According to PBEsol, a freestanding sheet of MoTe4Br has an a-axis length of 6.768 angstrom, a b-axis length of 15.71 angstrom and a thickness between the outermost atoms of 4.547 angstrom.